Calculated properties

Crystal, Space group, System, Functional, Strain energy [meV per atom], Applied uniaxial stress (σ > 0 for tension) [GPa]
PtCo3SnS2, R-3m, -0.8% uniaxial strain along [0001], PET-OMat-S (machine-learned potential), 0.478, -1.261